First-principles data

Cs5GdS4 (space group Pmmn) by DFT (PBE) → theoretical band gap 2.03 eV
Rb3Mg2HgBi3 (space group Cmme) by HSE06 hybrid DFT → theoretical band gap 0.75 eV